SiO2 (amorphous, Si-CH3 surface density 4.1/nm²), reaction MoCl5 → MoCl4* + Cl* (opening one of the surface's Si-O bonds), 1.45 nm² cell / optB88-vdW//r2SCAN+rVV10 (remark: not checked against measurements; may include the release of crowding strain; one patch of a glass that a learned potential made; the slab may have a lower form) / reaction energy (from the separated reactants to the adsorbed products): 1.03 eV
NH* + * → H* + N* on Rh(111), with * a surface site / optB88-vdW//rev-vdW-DF2 (remark: not checked against measurements) / reaction energy (each species adsorbed separately): 0.15 eV
the reaction Al(CH3CH(CH2)CH3)2(CH3)* → Al(CH3CH(CH2)CH3)(CH3)* + CH3CH(CH2)CH3* on Al-terminated Al3Ta(110) / r2SCAN+rVV10//rev-vdW-DF2 (remark: this method puts whole depositions too far uphill; a bond is so stretched that an adsorbate may be little more than its pieces) / reaction energy (each species adsorbed separately): 0.24 eV
β-Si3N4(0001) with surface densities of 6.0 NH2/nm² and 6.0 NH/nm², etch step (*N)2(*NH)SiF + ClF3(g) → (*N)2SiF2 + *NH(ClF2) (ClF3 breaking the Si-N back bond (to *NH)), 1.50 nm² cell / RPBE//r2SCAN+rVV10 (remark: not checked against measurements; other bonds change too) / reaction energy (from the separated reactants to the product, at the best site found): 3.37 eV
Ta(CO)4* decomposition to Ta(CO)3* and CO* over the N-terminated (10-11) facet of epsilon-TaN / RPBE//rev-vdW-DF2 (remark: this method puts whole depositions too far uphill) / reaction energy (each species adsorbed separately): -0.18 eV
hydroxylated monoclinic ZrO2(-111) with 4.5 bridging OH nm⁻², reaction [C5H13O2Si]* + HfCl4 → Cl* + [C5H13O2Si]HfCl3* at a full inhibitor layer of trimethoxy(propyl)silane (bound by Si(nPr)(OMe)3 + H* → SiC5H13O2* + CH4O; 2.3 per nm²), 1.33 nm² cell / HSE06-D3(BJ)//r2SCAN+rVV10 (remark: not checked against measurements; in the adsorbed product the ligand only bridges to the surface; other bonds change too) / reaction energy (from the separated reactants to the adsorbed products): -0.52 eV
the reaction CHCHCHC* → CHCHCH* + C* on Si-terminated C54-TiSi2(111) / optB88-vdW//rev-vdW-DF2 (remark: not checked against measurements; the surface itself rearranges) / reaction energy (each species adsorbed separately): -0.19 eV
pristine W(110), reaction MeSH → SMe* + H* (by S-H scission; MeSH = methanethiol), 1.13 nm² cell / rev-vdW-DF2//r2SCAN+rVV10 (remark: not checked against measurements) / reaction energy (from the separated reactants to the adsorbed products): -3.17 eV